compound & space group & case & method & remark & result & measured \\
\hline
C54 TiSi2 & Fddd & (001) surface, 12.8 Å film & GGA-PBEsol & - & work function 3.7 eV & TiSi2 (Fddd): work function = 4.1 eV \\
KCu4S3 & P4/mmm & - & vdW-DF2 & doubtful & density of states within about 0.4 eV of the Fermi energy 0.399 states/eV per atom & - \\
zinc sulfide & P4$_2$/mnm, no. 136 & neutral missing Zn atom, 32-atom simulation cell, S-rich chemical potentials & GGA-PBEsol & - & formation enthalpy 2.5 eV & - \\
Cd$_5$AgIn$_2$ & I4/mmm, no. 139 & - & GGA-PBEsol & - & cell volume per atom 21 Å3/atom & - \\